Simulation summary

Compound, System, Theory, Remark, "Energy of the initial state relative to the neutral dangling bond alone, H2 in the gas and an electron at the conduction edge of Si0.5Ge0.5 [eV]", "Energy of the transition state relative to the neutral dangling bond alone, H2 in the gas and an electron at the conduction edge of Si0.5Ge0.5 [eV]"
SiO2 layer on Si0.5Ge0.5(001) strained to match silicon in-plane, "Si dangling bond (backed by two Si and one Ge, a centre of the Pb family) near the interface, 0.9 Å into the Si0.5Ge0.5 from interface 1, total charge -1, reaction: Si-H + H in a bond of the channel → bare Si + H2", HISS, one path at one site in one model; the bonds that change differ from those named; the same calculation in HSE06 missed its lab check, -0.37, 0.74